DFT results

vdW-DF2 run on tetragonal Cu3CdSn2O6 [P4mm] finished: density of states within about 0.4 eV of the Fermi energy = 0.257 states/eV per atom
DFT-r2SCAN run on orthorhombic Ge5Si2C [Cmm2], neutral Si vacancy, supercell size: 32 atoms finished: density of states within about 0.4 eV of the Fermi energy = 0.222 states/eV per atom
DFT-HSE06 run on tetragonal HfGaS [P4/nmm], neutral S self-interstitial, supercell size: 48 atoms finished: density of states within about 0.4 eV of the Fermi energy = 0.193 states/eV per atom
DFT-r2SCAN run on orthorhombic Ba3Pb5 [Cmcm], substitutional Ag on the Pb site (11-fold site), 1 out of 20 finished: density of states within about 0.4 eV of the Fermi energy = 0.500 states/eV per atom
DFT-PBEsol run on cubic VWMoRu [F-43m], neutral Mo-on-W antisite defect, supercell size: 32 atoms finished: density of states within about 0.4 eV of the Fermi energy = 1.010 states/eV per atom
DFT-r2SCAN run on tetragonal Sr2Pd4SnSb3 [P-4m2], neutral Sr self-interstitial, supercell size: 30 atoms finished: density of states within about 0.4 eV of the Fermi energy = 0.428 states/eV per atom
mBEEF run on monoclinic TiPt7 [C2/m], substitutional Sc on the Ti site, 1 out of 4 finished: density of states within about 0.4 eV of the Fermi energy = 0.802 states/eV per atom
DFT-r2SCAN run on V3Pd5 [Cmmm], neutral Pd-on-V antisite (next to 8 Pd and 4 V), 32-atom cell (remark: doubtful: the cells may be in different spin or electronic states, so their differences needn't come from the stated change) finished: density of states within about 0.4 eV of the Fermi energy = 0.920 states/eV per atom, M_tot per cell = 19.2 μ_B
DFT-HSE06 run on cubic Ni6In2N [Fm-3m], neutral In vacancy, supercell size: 36 atoms (remark: doubtful: the average over energy may be far from the value at the Fermi level itself, and can even change the other way) finished: density of states within about 0.4 eV of the Fermi energy = 0.383 states/eV per atom
DFT-r2SCAN run on rhombohedral Zr4SnS8 [R-3m], substitutional Ta on the Zr site (site 1 of 2), 1 out of 8 finished: density of states within about 0.4 eV of the Fermi energy = 0.404 states/eV per atom
r2SCAN+rVV10 run on Y4C5 [Pbam] (remark: doubtful: the cell's symmetry or starting geometry may have kept it from a lower structure) finished: density of states within about 0.4 eV of the Fermi energy = 0.345 states/eV per atom
DFT-HSE06 run on 1T-SiTe2, substitutional Ru on the Si site, 1 out of 9 finished: density of states within about 0.4 eV of the Fermi energy = 0.374 states/eV per atom